Relaxed structures from a DFT study of P substituting for Al at the coincidence interface of Al-terminated θ-CuAl2(001) with N-terminated WC-type TaN(0001)

They can include metastable forms and reference structures, such as a clean host or a free molecule. Learned potentials proposed many of the starting structures, and made any amorphous part.

A periodic cell (Al70Cu35N60Ta45), relaxed in r2SCAN with the first 48 atoms held:
210
Lattice="6.0007 6.0007 0 -12.0015 6.0007 0 1.5852 -1.3009 23.6396" pbc="T T T"
Al -7.888 7.92 0.048
Al -6.101 5.564 0.121
Cu -2.649 1.955 0.207
Cu -4.348 3.861 0.344
Cu -5.014 10.534 0.313
Cu 1.982 3.506 0.373
Ta 2.414 3.296 19.545
Ta -8.792 6.501 19.523
Ta 0.441 1.294 19.583
Ta -2.379 2.1 19.61
Ta -5.167 2.895 19.628
Ta -8.007 3.704 19.608
Ta -0.363 4.107 19.622
Ta 4.445 5.267 19.611
Ta -6.003 5.741 19.588
Ta 1.62 6.073 19.624
Ta -3.972 7.672 19.572
Ta -6.811 8.509 19.629
Ta -4.737 10.483 19.587
Ta -3.17 4.881 19.679
Ta -1.151 6.881 19.659
N 3.539 2.09 20.931
N -4.884 4.519 20.934
N -5.588 7.357 20.91
N 1.65 0.088 20.95
N -1.157 0.886 21.026
N -3.944 1.644 20.988
N 0.851 2.896 20.973
N -1.916 3.66 20.967
N 5.71 4.121 21.015
N 2.834 4.846 21.013
N -7.643 5.353 20.952
N 0.045 5.705 20.963
N -2.757 6.54 20.968
N -3.585 9.213 20.992
N -0.752 8.518 21.182
Al 0.135 -0.305 21.998
Al -0.708 2.571 22.012
Al -6.489 4.3 21.966
Al 3.184 6.413 22.008
Al -2.411 8.03 22.04
Al -5.239 8.851 21.987
Al 2.431 3.262 22.124
Cu -4.394 6.072 22.137
Al -8.789 6.513 22.086
Al 0.871 7.958 22.419
Cu -2.256 4.601 22.759
Al 0.235 5.35 22.809
Cu -0.27 2.618 0.244
Cu 0.584 7.695 0.6
Cu 4.296 4.406 0.657
Cu -1.962 4.681 0.658
Cu -8.522 5.192 0.673
Cu -5.349 7.971 0.685
Al -10.36 6.84 0.987
Al 2.286 5.931 1.388
Al -3.229 8.921 1.549
Al -1.06 0.664 1.685
Al -3.891 6.021 1.678
Al -1.285 6.932 2.038
Al 0.152 4.302 2.127
Al -5.915 3.781 2.22
Al -3.103 2.728 2.318
Al -7.168 6.761 2.276
Al -8.91 8.747 2.393
Al -6.067 9.778 2.36
Cu 0.773 1.943 2.977
Cu -8.063 4.616 3.041
Cu -2.135 4.846 3.121
Cu 0.85 7.576 3.142
Cu -5.055 7.67 3.101
Cu 3.888 4.865 3.178
Al -9.267 6.696 4.163
Al -4.07 9.763 4.169
Al -1.224 2.768 4.333
Al 5.914 5.829 4.25
Al -4.256 3.813 4.44
Al -6.095 5.674 4.442
Al -3.084 6.81 4.362
Al 2.885 6.776 4.415
Al -1.175 8.671 4.432
Al 1.77 3.895 4.504
Al -0.131 5.722 4.543
Al -7.347 8.625 4.561
Cu -8.21 4.797 5.439
Cu -5.132 7.772 5.449
Cu 0.736 1.781 5.485
Cu -2.195 4.794 5.541
Cu 3.903 4.777 5.657
Cu 0.82 7.732 5.668
Al -5.698 10.039 6.235
Al -3.131 2.792 6.592
Al -1.229 0.86 6.729
Al -6.198 3.821 6.726
Al -4.25 5.747 6.672
Al -10.11 5.994 6.729
Al -7.288 6.853 6.699
Al -3.13 8.765 6.7
Al -0.242 3.72 6.787
Al -1.274 6.789 6.818
Al 2.398 2.716 6.897
Al 1.903 5.64 6.853
Cu -7.453 9.329 7.575
Cu -8.214 4.769 7.841
Cu -5.204 7.936 7.849
Cu -2.162 4.767 8.048
Al 0.903 7.738 8.231
Cu -4.391 4.02 8.639
Al -5.191 10.516 8.819
Al 0.448 1.502 8.943
Al -2.305 2.266 9.004
Al 4.159 5.323 9.012
Al -6.175 5.702 9.016
Al -9.033 6.622 9.091
Al -3.469 6.609 9.092
Cu -6.805 3.241 9.23
Cu 2.56 3.238 9.332
Cu -0.198 3.955 9.305
Cu 1.741 5.815 9.337
Cu -0.962 6.597 9.338
Cu -3.309 9.076 9.295
Al -6.955 8.163 9.529
Al 5.995 5.744 11.209
Al -2.256 7.996 11.221
Al 2.102 1.706 11.327
Al -0.802 2.55 11.305
Al 1.261 4.458 11.285
Al -9.104 4.91 11.259
Al -1.518 5.219 11.287
Al 3.161 6.549 11.29
Al 0.505 7.231 11.265
Al -5.187 8.855 11.314
Al 4.024 3.662 11.374
Al -6.35 4.133 11.4
Al -4.435 6.089 11.418
N -1.175 0.901 12.314
N -10.382 6.081 12.311
N -0.734 8.451 12.342
N -3.557 9.284 12.343
N -6.355 10.126 12.344
N 0.845 2.874 12.365
N -1.902 3.708 12.4
N -4.815 4.539 12.404
N 2.846 4.892 12.384
N -7.59 5.219 12.39
N 0.056 5.668 12.394
N -2.733 6.467 12.35
N -5.492 7.32 12.424
N 2.014 7.631 12.398
N 3.582 2.143 12.454
Ta 0.428 1.29 13.811
Ta -2.387 2.112 13.779
Ta -5.146 2.891 13.783
Ta 2.432 3.294 13.843
Ta -0.359 4.088 13.839
Ta -3.166 4.87 13.787
Ta 4.438 5.304 13.82
Ta -5.99 5.713 13.796
Ta 1.638 6.085 13.839
Ta -8.751 6.49 13.772
Ta -1.154 6.88 13.833
Ta -3.945 7.694 13.829
Ta -6.765 8.478 13.785
Ta -1.968 9.674 13.817
Ta -4.766 10.498 13.804
N 1.631 0.093 15.235
N -1.177 0.902 15.248
N 3.634 2.092 15.239
N 5.632 4.094 15.244
N -4.771 4.495 15.245
N -7.576 5.286 15.24
N -5.566 7.3 15.247
N -3.97 1.698 15.252
N 0.824 2.886 15.263
N -1.975 3.694 15.254
N 2.84 4.902 15.267
N 0.029 5.697 15.28
N -2.763 6.48 15.263
N -0.757 8.489 15.259
N -3.572 9.299 15.257
Ta 0.427 1.289 16.693
Ta -2.371 2.093 16.707
Ta -5.168 2.893 16.712
Ta 2.432 3.293 16.697
Ta -7.963 3.684 16.704
Ta -0.373 4.092 16.72
Ta -3.17 4.888 16.72
Ta 4.436 5.294 16.706
Ta -5.967 5.69 16.695
Ta 1.633 6.096 16.721
Ta -8.769 6.488 16.672
Ta -1.165 6.89 16.728
Ta -3.963 7.684 16.703
Ta -6.767 8.493 16.694
Ta -4.768 10.489 16.692
N 1.617 0.094 18.106
N -1.175 0.892 18.13
N 3.627 2.099 18.103
N 0.821 2.89 18.119
N 5.63 4.094 18.134
N 2.837 4.9 18.132
N -7.577 5.294 18.115
N -5.588 7.307 18.117
N -3.568 9.291 18.123
N -3.976 1.701 18.15
N -1.981 3.697 18.157
N -4.776 4.497 18.155
N 0.026 5.7 18.155
N -2.762 6.476 18.158
N -0.769 8.498 18.154

A periodic cell (Al69Cu35N60PTa45), relaxed in r2SCAN with the first 48 atoms held:
210
Lattice="6.0007 6.0007 0 -12.0015 6.0007 0 1.5852 -1.3009 23.6396" pbc="T T T"
Al -7.888 7.92 0.048
Al -6.101 5.564 0.121
Cu -2.649 1.955 0.207
Cu -4.348 3.861 0.344
Cu -5.014 10.534 0.313
Cu 1.982 3.506 0.373
Ta 2.414 3.296 19.545
Ta -8.792 6.501 19.523
Ta 0.441 1.294 19.583
Ta -2.379 2.1 19.61
Ta -5.167 2.895 19.628
Ta -8.007 3.704 19.608
Ta -0.363 4.107 19.622
Ta 4.445 5.267 19.611
Ta -6.003 5.741 19.588
Ta 1.62 6.073 19.624
Ta -3.972 7.672 19.572
Ta -6.811 8.509 19.629
Ta -4.737 10.483 19.587
Ta -3.17 4.881 19.679
Ta -1.151 6.881 19.659
N 3.539 2.09 20.931
N -4.884 4.519 20.934
N -5.588 7.357 20.91
N 1.65 0.088 20.95
N -1.157 0.886 21.026
N -3.944 1.644 20.988
N 0.851 2.896 20.973
N -1.916 3.66 20.967
N 5.71 4.121 21.015
N 2.834 4.846 21.013
N -7.643 5.353 20.952
N 0.045 5.705 20.963
N -2.757 6.54 20.968
N -3.585 9.213 20.992
N -0.752 8.518 21.182
Al 0.135 -0.305 21.998
Al -0.708 2.571 22.012
Al -6.489 4.3 21.966
Al 3.184 6.413 22.008
Al -2.411 8.03 22.04
Al -5.239 8.851 21.987
Al 2.431 3.262 22.124
Cu -4.394 6.072 22.137
Al -8.789 6.513 22.086
Al 0.871 7.958 22.419
Cu -2.256 4.601 22.759
Al 0.235 5.35 22.809
Cu -0.265 2.6 0.242
Cu 0.571 7.698 0.601
Cu 4.337 4.391 0.694
Cu -1.972 4.69 0.669
Cu -8.521 5.167 0.709
Cu -5.392 7.99 0.735
Al -10.368 6.825 1.012
Al 2.295 5.928 1.4
Al -3.923 6.04 1.712
Al -3.275 8.939 1.665
Al -1.071 0.702 1.771
Al -1.311 6.951 2.043
Al 0.147 4.276 2.133
Al -5.98 3.808 2.227
Al -3.094 2.734 2.329
Al -7.17 6.74 2.307
Al -8.9 8.736 2.406
Al -5.971 9.897 2.421
Cu 0.802 1.928 3.027
Cu -8.13 4.634 3.137
Cu -2.133 4.849 3.128
Cu 0.835 7.599 3.129
Cu 3.904 4.857 3.189
Cu -5.087 7.713 3.177
Al -9.26 6.735 4.277
Al -1.18 2.724 4.362
Al -4.26 3.818 4.446
Al 5.885 5.807 4.429
Al -3.101 6.816 4.393
Al 2.889 6.77 4.381
Al -4.182 9.819 4.418
Al 1.775 3.846 4.535
Al -6.102 5.672 4.494
Al -0.107 5.718 4.54
Al -7.267 8.645 4.522
Al -1.192 8.68 4.47
Cu -8.212 4.804 5.539
Cu -2.173 4.77 5.52
Cu 0.8 1.771 5.603
Cu 3.869 4.763 5.647
Cu 0.845 7.737 5.644
Cu -5.137 7.78 5.555
Al -3.05 2.715 6.565
Al -4.213 5.711 6.681
Al -6.177 9.775 6.738
Al -0.158 3.709 6.795
Al -6.207 3.815 6.756
Al 1.889 5.621 6.798
Al -10.221 5.857 6.753
Al -1.239 6.768 6.808
Al -7.193 6.857 6.779
Al -3.119 8.77 6.757
Al -1.201 0.682 6.918
Al 2.797 2.746 6.852
Cu -2.107 4.706 7.989
Cu -8.252 4.808 7.982
Cu -5.094 7.837 7.991
Al 0.972 7.703 8.194
Cu -4.35 3.997 8.604
Al 0.561 1.59 8.874
Al -2.282 2.314 9.024
Al -8.796 6.909 9.041
Al -4.979 10.589 8.952
Al -6.113 5.732 9.074
Al -3.363 6.477 9.093
Cu -6.716 3.188 9.197
Cu -6.991 8.758 9.178
Cu 2.431 3.321 9.287
Cu -0.161 4.018 9.296
P 4.259 5.108 9.34
Cu 1.881 5.823 9.309
Cu -0.908 6.585 9.318
Cu -3.21 8.946 9.284
Al -9.173 4.887 11.159
Al 6.006 5.739 11.188
Al -7.173 6.914 11.23
Al 0.523 7.241 11.235
Al -2.226 7.975 11.212
Al -5.15 8.901 11.167
Al 2.008 1.706 11.266
Al -0.818 2.554 11.273
Al 4.007 3.671 11.293
Al -6.306 4.101 11.338
Al 1.247 4.48 11.278
Al -1.518 5.21 11.258
Al 3.172 6.584 11.258
Al -4.383 6.022 11.366
N -1.174 0.892 12.286
N -7.593 5.284 12.301
N -10.376 6.089 12.314
N -5.56 7.318 12.292
N -8.366 8.078 12.345
N -0.742 8.468 12.347
N -3.566 9.293 12.329
N -6.363 10.101 12.293
N 0.841 2.875 12.36
N -1.906 3.711 12.396
N -4.823 4.538 12.414
N 2.846 4.878 12.361
N 0.054 5.677 12.386
N -2.744 6.476 12.354
N 2.01 7.634 12.397
Ta 0.423 1.289 13.799
Ta -2.388 2.11 13.768
Ta -5.15 2.889 13.781
Ta 2.436 3.285 13.817
Ta -0.359 4.088 13.829
Ta -3.166 4.873 13.783
Ta 4.431 5.298 13.793
Ta -5.981 5.702 13.809
Ta 1.638 6.082 13.828
Ta -8.775 6.485 13.79
Ta -1.159 6.884 13.825
Ta -3.962 7.699 13.794
Ta -6.761 8.497 13.791
Ta -1.975 9.687 13.792
Ta -4.771 10.494 13.778
N 1.624 0.088 15.223
N -1.179 0.897 15.232
N -3.972 1.697 15.242
N 3.634 2.091 15.227
N 0.828 2.886 15.244
N -1.976 3.695 15.243
N 5.631 4.096 15.226
N -4.773 4.496 15.237
N 2.838 4.893 15.245
N -7.579 5.287 15.232
N -2.771 6.488 15.246
N -5.569 7.302 15.233
N -0.767 8.495 15.244
N -3.571 9.293 15.228
N 0.026 5.698 15.268
Ta 0.424 1.289 16.687
Ta -2.373 2.093 16.701
Ta -5.171 2.893 16.709
Ta 2.431 3.292 16.688
Ta -7.965 3.685 16.696
Ta -0.374 4.093 16.714
Ta -3.171 4.89 16.717
Ta 4.434 5.294 16.697
Ta -5.969 5.691 16.695
Ta 1.631 6.095 16.714
Ta -8.772 6.488 16.673
Ta -1.168 6.892 16.722
Ta -3.966 7.685 16.693
Ta -6.768 8.494 16.692
Ta -4.77 10.488 16.685
N 1.616 0.093 18.1
N -1.176 0.891 18.123
N -3.976 1.7 18.145
N 3.625 2.1 18.098
N 0.821 2.889 18.112
N 5.63 4.094 18.127
N 2.837 4.898 18.125
N -7.579 5.293 18.111
N 0.026 5.7 18.15
N -5.588 7.308 18.112
N -0.771 8.499 18.148
N -3.57 9.29 18.115
N -1.981 3.697 18.151
N -4.776 4.497 18.151
N -2.764 6.478 18.151

A periodic cell (Al69Cu35N60PTa45), relaxed in r2SCAN with the first 48 atoms held:
210
Lattice="6.0007 6.0007 0 -12.0015 6.0007 0 1.5852 -1.3009 23.6396" pbc="T T T"
Al -7.888 7.92 0.048
Al -6.101 5.564 0.121
Cu -2.649 1.955 0.207
Cu -4.348 3.861 0.344
Cu -5.014 10.534 0.313
Cu 1.982 3.506 0.373
Ta 2.414 3.296 19.545
Ta -8.792 6.501 19.523
Ta 0.441 1.294 19.583
Ta -2.379 2.1 19.61
Ta -5.167 2.895 19.628
Ta -8.007 3.704 19.608
Ta -0.363 4.107 19.622
Ta 4.445 5.267 19.611
Ta -6.003 5.741 19.588
Ta 1.62 6.073 19.624
Ta -3.972 7.672 19.572
Ta -6.811 8.509 19.629
Ta -4.737 10.483 19.587
Ta -3.17 4.881 19.679
Ta -1.151 6.881 19.659
N 3.539 2.09 20.931
N -4.884 4.519 20.934
N -5.588 7.357 20.91
N 1.65 0.088 20.95
N -1.157 0.886 21.026
N -3.944 1.644 20.988
N 0.851 2.896 20.973
N -1.916 3.66 20.967
N 5.71 4.121 21.015
N 2.834 4.846 21.013
N -7.643 5.353 20.952
N 0.045 5.705 20.963
N -2.757 6.54 20.968
N -3.585 9.213 20.992
N -0.752 8.518 21.182
Al 0.135 -0.305 21.998
Al -0.708 2.571 22.012
Al -6.489 4.3 21.966
Al 3.184 6.413 22.008
Al -2.411 8.03 22.04
Al -5.239 8.851 21.987
Al 2.431 3.262 22.124
Cu -4.394 6.072 22.137
Al -8.789 6.513 22.086
Al 0.871 7.958 22.419
Cu -2.256 4.601 22.759
Al 0.235 5.35 22.809
Cu -0.267 2.615 0.247
Cu 0.608 7.686 0.629
Cu 4.353 4.381 0.692
Cu -1.946 4.684 0.685
Cu -8.518 5.186 0.705
Cu -5.351 7.963 0.728
Al -10.352 6.835 0.997
Al 2.328 5.917 1.404
Al -3.232 8.938 1.631
Al -1.034 0.684 1.724
Al -3.871 6.026 1.712
Al -1.26 6.953 2.097
Al 0.193 4.301 2.151
Al -3.067 2.752 2.338
Al -5.847 3.792 2.289
Al -7.127 6.747 2.305
Al -8.873 8.754 2.407
Al -5.954 9.834 2.41
Cu 0.832 1.934 3.008
Cu -8.03 4.596 3.106
Cu -2.075 4.84 3.174
Cu 3.958 4.865 3.181
Cu 0.903 7.572 3.2
Cu -5.023 7.685 3.179
Al -9.191 6.67 4.184
Al 5.984 5.792 4.345
Al -1.112 2.735 4.385
Al -3.039 6.797 4.438
Al 2.968 6.773 4.421
Al -4.093 9.781 4.371
Al -4.176 3.768 4.548
Al -6.027 5.652 4.496
Al -7.23 8.624 4.534
Al -1.11 8.658 4.51
Al 1.833 3.886 4.562
Al -0.063 5.722 4.608
Cu 0.942 1.771 5.532
Cu -8.142 4.772 5.517
Cu -2.12 4.733 5.591
Cu 3.941 4.758 5.628
Cu -5.089 7.782 5.556
Cu 0.94 7.736 5.757
Al -2.869 2.621 6.678
Al -4.186 5.701 6.733
Al -10.149 5.812 6.657
Al -7.181 6.848 6.746
Al -0.943 0.673 6.767
Al -0.039 3.697 6.824
Al -6.163 3.823 6.812
Al -3.084 8.766 6.777
Al -6.151 9.774 6.765
Al 2.889 2.776 6.881
Al 1.989 5.644 6.863
Al -1.198 6.765 6.853
Cu -8.253 4.82 7.948
Cu -2.125 4.715 8.041
Cu -5.087 7.838 7.974
Al 1.028 7.799 8.305
Al 0.439 1.524 8.937
Al 4.125 5.166 8.867
Al -4.986 10.675 8.937
Cu -4.433 4.183 8.988
Al -8.882 6.885 9.019
P -2.719 2.659 9.135
Al -6.208 5.836 9.065
Al -3.311 6.581 9.094
Cu -7.012 8.74 9.147
Cu -0.815 9.199 9.194
Cu 2.371 3.252 9.281
Cu -0.212 3.961 9.319
Cu 1.709 5.748 9.316
Cu -0.867 6.584 9.332
Cu -3.281 9.021 9.318
Al 4 3.682 11.228
Al -9.179 4.884 11.167
Al 5.956 5.754 11.179
Al 3.127 6.508 11.238
Al -7.198 6.923 11.234
Al -2.249 7.996 11.219
Al -5.169 8.907 11.155
Al 2.004 1.706 11.278
Al -0.833 2.574 11.261
Al -6.313 4.103 11.324
Al 1.23 4.449 11.285
Al -1.528 5.22 11.263
Al -4.387 6.02 11.347
Al 0.495 7.233 11.263
N -1.215 0.916 12.26
N -7.602 5.286 12.298
N -10.395 6.088 12.296
N -5.569 7.32 12.279
N -8.376 8.086 12.335
N -0.752 8.47 12.344
N -3.575 9.292 12.336
N -6.379 10.107 12.283
N 0.832 2.873 12.368
N -1.92 3.714 12.391
N -4.837 4.544 12.413
N 2.837 4.863 12.357
N 0.041 5.669 12.392
N -2.755 6.478 12.351
N 2.003 7.622 12.377
Ta 0.408 1.292 13.792
Ta -2.403 2.111 13.758
Ta -5.16 2.891 13.776
Ta 2.429 3.284 13.815
Ta -0.371 4.087 13.83
Ta -3.178 4.875 13.781
Ta 4.418 5.3 13.787
Ta -5.992 5.705 13.805
Ta 1.627 6.081 13.825
Ta -8.787 6.487 13.785
Ta -1.171 6.885 13.826
Ta -3.973 7.7 13.791
Ta -6.773 8.502 13.783
Ta -1.984 9.688 13.793
Ta -4.784 10.497 13.772
N 1.614 0.09 15.218
N -1.19 0.899 15.227
N -3.981 1.697 15.236
N 3.627 2.091 15.223
N 0.82 2.885 15.242
N -1.986 3.694 15.24
N 5.622 4.098 15.221
N -4.782 4.497 15.233
N 2.831 4.893 15.242
N -7.588 5.289 15.229
N -2.78 6.489 15.244
N -5.578 7.305 15.23
N -0.774 8.496 15.242
N -3.58 9.296 15.225
N 0.018 5.698 15.267
Ta 0.418 1.289 16.685
Ta -2.379 2.093 16.698
Ta -5.177 2.893 16.708
Ta 2.425 3.293 16.686
Ta -7.971 3.686 16.695
Ta -0.38 4.093 16.713
Ta -3.177 4.891 16.715
Ta 4.428 5.294 16.694
Ta -5.975 5.693 16.693
Ta 1.625 6.096 16.713
Ta -8.778 6.488 16.67
Ta -1.174 6.892 16.722
Ta -3.972 7.686 16.692
Ta -6.774 8.495 16.689
Ta -4.776 10.489 16.683
N 1.613 0.094 18.099
N -1.179 0.891 18.121
N -3.979 1.7 18.144
N 3.622 2.1 18.096
N 0.818 2.89 18.111
N 5.626 4.094 18.125
N -4.78 4.497 18.149
N 2.834 4.899 18.123
N -7.582 5.294 18.109
N 0.023 5.7 18.149
N -5.591 7.308 18.11
N -0.774 8.499 18.147
N -3.573 9.291 18.114
N -1.985 3.697 18.15
N -2.768 6.478 18.151

A slab (Al69Cu35N60PTa45), relaxed in r2SCAN with the first 48 atoms held:
210
Lattice="6.0007 6.0007 0 -12.0015 6.0007 0 0 0 35.67" pbc="T T F"
Ta 0.441 1.294 13.439
Ta 2.414 3.296 13.401
Ta -6.003 5.741 13.444
Ta -8.792 6.501 13.379
Ta -3.972 7.672 13.428
Ta -4.737 10.483 13.443
Ta -2.379 2.1 13.466
Ta -5.167 2.895 13.484
Ta -0.363 4.107 13.478
Ta -3.17 4.881 13.535
Ta 4.445 5.267 13.467
Ta 1.62 6.073 13.479
Ta -1.151 6.881 13.515
Ta -6.811 8.509 13.485
Ta -2.006 9.705 13.464
N 0.851 2.896 14.829
N -1.916 3.66 14.823
N -4.884 4.519 14.79
N -7.643 5.353 14.808
N 0.045 5.705 14.819
N -10.351 6.089 14.806
N -2.757 6.54 14.824
N -5.588 7.357 14.766
N 2.057 7.645 14.844
N -8.462 8.091 14.787
N -3.585 9.213 14.848
N -1.157 0.886 14.882
N 2.834 4.846 14.869
N -6.291 10.122 14.871
N -0.752 8.518 15.038
Al -6.489 4.3 15.822
Al -5.239 8.851 15.843
Al -0.708 2.571 15.868
Al 3.184 6.413 15.864
Al -8.789 6.513 15.942
Al -2.411 8.03 15.896
Al -5.866 11.696 15.854
Al 2.431 3.262 15.98
Cu -4.394 6.072 15.993
Al 0.871 7.958 16.275
Cu -2.256 4.601 16.615
Al 0.235 5.35 16.665
Al -6.303 6.619 17.544
Al -4.516 4.263 17.617
Cu -1.063 0.654 17.703
Cu -2.762 2.56 17.84
Cu -3.429 9.233 17.809
Cu -8.434 8.206 17.868
N -1.25 0.968 6.515
N 0.751 2.969 6.51
N -2.046 3.766 6.535
N -4.841 4.563 6.535
N 2.753 4.971 6.513
N -7.643 5.363 6.508
N -0.045 5.766 6.534
N -10.449 6.167 6.499
N -2.842 6.563 6.536
N -5.645 7.365 6.513
N 1.955 7.767 6.533
N -8.447 8.169 6.498
N -0.841 8.562 6.533
N -3.644 9.365 6.512
N -6.45 10.17 6.506
Ta 0.403 1.316 7.564
Ta -2.394 2.114 7.592
Ta -5.192 2.912 7.6
Ta 2.405 3.318 7.561
Ta -0.393 4.114 7.589
Ta -3.191 4.912 7.605
Ta 4.405 5.317 7.573
Ta -5.994 5.714 7.578
Ta 1.607 6.115 7.591
Ta -8.796 6.516 7.553
Ta -1.191 6.912 7.603
Ta -3.994 7.715 7.579
Ta -6.795 8.516 7.566
Ta -1.992 9.714 7.578
Ta -4.796 10.516 7.564
N -1.177 0.893 9.141
N 0.822 2.896 9.135
N 2.827 4.899 9.14
N -7.568 5.285 9.136
N -10.377 6.09 9.124
N -5.57 7.291 9.14
N -8.372 8.095 9.125
N -3.567 9.287 9.14
N -6.373 10.093 9.134
N -1.975 3.694 9.162
N -4.768 4.488 9.163
N 0.027 5.695 9.161
N -2.766 6.486 9.165
N 2.027 7.694 9.161
N -0.768 8.487 9.162
Ta 0.423 1.292 10.541
Ta 2.426 3.294 10.535
Ta -8.775 6.49 10.525
Ta -6.774 8.494 10.546
Ta -4.773 10.489 10.542
Ta -2.374 2.093 10.57
Ta -5.172 2.892 10.581
Ta -0.375 4.094 10.568
Ta -3.172 4.889 10.588
Ta 4.429 5.293 10.554
Ta -5.972 5.692 10.555
Ta 1.628 6.094 10.569
Ta -1.17 6.891 10.585
Ta -3.97 7.686 10.554
Ta -1.968 9.687 10.557
N -1.175 0.89 11.993
N 0.82 2.891 11.978
N -1.981 3.698 12.025
N -4.779 4.499 12.026
N 2.835 4.899 11.992
N -7.58 5.293 11.98
N 0.025 5.701 12.018
N -10.387 6.095 11.968
N -2.764 6.479 12.026
N -5.59 7.309 11.982
N 2.022 7.7 12.018
N -8.379 8.103 11.964
N -0.774 8.499 12.023
N -3.571 9.291 11.986
N -6.373 10.095 11.997
Cu -10.678 7.273 17.747
Cu 2.16 6.396 18.086
Cu -0.387 3.378 18.18
Cu -6.941 3.85 18.192
Cu -3.782 6.659 18.243
Cu -6.067 9.098 18.202
Al -8.778 5.522 18.507
Al 3.887 4.606 18.882
Al -2.328 4.726 19.233
Al -1.678 7.614 19.18
Al -5.493 11.415 19.318
Al 0.294 5.619 19.537
Al 1.742 2.979 19.612
Al -4.38 2.467 19.718
Al -1.514 1.452 19.814
Al -5.569 5.422 19.797
Al -7.288 7.447 19.893
Al -4.369 8.541 19.907
Cu -9.587 6.64 20.522
Cu -6.518 3.3 20.616
Cu 2.441 6.265 20.601
Cu -0.551 3.548 20.659
Cu -3.495 6.366 20.731
Cu -6.474 9.534 20.747
Al -7.585 5.406 21.71
Al 0.417 1.45 21.834
Al 4.463 5.453 21.87
Al 0.419 7.341 21.944
Al -2.541 8.41 21.895
Al -4.44 10.452 21.851
Al -2.657 2.47 21.963
Al -4.487 4.31 21.965
Al 1.44 4.436 22.011
Al -1.502 5.495 21.968
Al -5.614 7.34 22.046
Al -8.628 8.592 22.005
Cu -6.566 3.393 23.057
Cu -0.583 3.441 23.076
Cu 2.437 6.402 23.139
Cu -9.57 6.456 23.059
Cu -3.556 6.406 23.162
Cu -6.495 9.424 23.245
Al -8.632 4.33 23.993
Al -5.749 11.618 24.004
Al -1.654 1.512 24.194
Al -5.646 5.405 24.16
Al -7.521 7.378 24.191
Al -4.622 2.379 24.332
Al 1.48 2.525 24.268
Al -2.649 4.318 24.282
Al -1.56 7.346 24.317
Al 3.413 4.402 24.355
Al 0.44 5.403 24.372
Al -4.446 8.395 24.413
Cu -0.477 3.353 25.545
Cu -6.763 3.505 25.514
Al -9.63 6.28 25.535
Cu -3.775 6.307 25.633
Al -6.362 9.631 25.838
Al 2.495 6.447 26.049
Cu 0.113 7.126 26.192
Cu -8.502 8.403 26.334
Al -0.708 0.454 26.377
Cu -2.625 2.692 26.391
Cu 1.725 4.177 26.402
Al -6.707 6.087 26.52
Al -4.561 4.211 26.594
Al -1.664 5.296 26.586
Al -3.088 9.968 26.629
Cu 1.14 1.863 26.867
Cu -2.173 7.761 26.854
Cu -4.807 8.121 26.987
Al 3.972 4.602 27.807
Al -6.713 3.49 28.022
Al -0.376 3.489 28.117
Cu 1.455 8.093 28.073
Al -9.109 6.213 28.18
Al -3.609 6.432 28.393
Al -5.182 10.213 28.438
Al -7.16 8.051 28.47
Al 1.496 5.569 28.573
Al -2.303 1.275 28.67
Al -0.787 6.825 28.71
Al -2.961 3.903 28.81
Al 0.258 0.775 28.946
Al 2.227 2.866 28.868
P -5.069 8.074 29.473
